{"compound": "low-density a-InGaZnO4 (ρ = 5.53 g/cm³)", "system": "O atom (bonded to 1 In, 1 Ga and 1 Zn; 3.67 Å from the defect) at interstitial H (charge -1; as H on metal; nearest metals Zn at 1.7 Å, In at 1.9 Å, Zn at 2.9 Å, In at 2.9 Å and In at 3.4 Å)", "method": "HSE06 on r2SCAN geometries", "remark": "such values missed their lab check; a learned potential made the glass; usually not the lowest form at this charge", "¹⁷O NMR quadrupolar coupling parameter C_Q [MHz]": 4.20}